Calculated properties

alpha-aluminum(III) oxide, interstitial nickel, RTA at 300 K, q = +2, S = 2/2, n_def = 1×10²⁰ cm⁻³, without phonon–carrier scattering
functional: PBEsol (partly with r2SCAN force constants) + T-matrix and Boltzmann transport
remark: the same calculation in r2SCAN missed its lab check on dopants that give free carriers; the defect's scattering is probably a little low; leaves out scattering by the defect's spin or reorientation
phonon frequency f_50 at 50% of the accumulated κph: 3.9 THz
MFP at the 50% point of the phonon thermal conductivity accumulation function: 57 nm

gaseous CrBr3, name: chromium tribromide
functional: CCSD(T)//ωB97X-D3(BJ)
remark: not checked against measurements
vertical ionization energy: 9.90 eV
EA_v: 3.29 eV
EA_ad: 3.87 eV
vertical photodetachment energy of the anion: 4.41 eV

one Ti atom on free-standing monolayer 1H-WS2 with two neighbouring S vacancies in the upper face, where it lands from below
functional: r2SCAN+rVV10
remark: this method missed its lab check
out-of-plane position relative to the sheet center plane: -3.06 angstrom

gaseous CrO2(OH)2, name: dihydroxodioxochromium
functional: PBE0-D3(BJ)//ωB97X-D3(BJ)
remark: not checked against measurements; the double hybrid and the other functionals disagree
vertical ionization energy: 11.61 eV
ionization energy (adiabatic): 10.97 eV
EA_v: 1.99 eV
EA_ad: 2.79 eV
vertical photodetachment energy of the anion: 3.73 eV

low quartz (silicon(IV) oxide), silicon-site rhenium, spin magnetic moments of 1 and 2 μB in charge states 0 and -1, respectively, metastable in charge state -1
functional: HISS
remark: such values missed their lab check
emission linewidth at 0 K for electron capture by the 0 charge state: 0.66 eV
emission bandwidth at 0 K for hole capture by a center of charge -1: 0.63 eV

amorphous In-Ga-Zn oxide (In:Ga:Zn = 5:1:3), O atom (bonded to 3 In and 1 Zn; to 3 In without the defect; 3.86 Å from the defect) at interstitial H (charge -1; as a hydroxyl; nearest metals Zn at 2.4 Å, Zn at 2.4 Å, In at 2.7 Å, In at 2.7 Å and Ga at 2.7 Å)
functional: DFT-r2SCAN
remark: such values missed their lab check; a learned potential made the glass; it may ionize in a larger cell; metals trap two of the electrons, and in HSE06 such forms are almost never as stable as charge +1
C_Q (e²qQ/h) of ¹⁷O: 2.21 MHz
quadrupole asymmetry parameter η: 0.66

perovskite SrTiO3 with 6 La for Sr and 6 Al for Ti in 8 formula units, one quasi-random cell, stress-free, space group Ama2, pseudocubic axes a ≤ b ≤ c
functional: r2SCAN+rVV10
remark: not checked against measurements; omits the quantum motion that keeps real SrTiO3 non-polar; includes local shifts around the defects
mean polar off-centring of titanium along the a axis: 0.000 angstrom
mean Ti polar displacement ⟨ub⟩: 0.030 angstrom
average polar displacement of Ti along c: 0.030 angstrom
ionic dipole moment per unit volume from formal charges: 0.2 μC/cm²

layered hexagonal phase of GaN with an yttrium cation fraction of 33.3%, constrained to stay flat, epitaxial constraint: wurtzite-phase (0001), biaxial strain +2%, single quasirandom configuration, Ga32Y16N48
functional: r2SCAN+rVV10
V per cation: 25.81 Å3
lattice parameter ratio c/a: 1.432
average in-plane normal stress, (σ1 + σ2)/2, tension positive: -6.0 GPa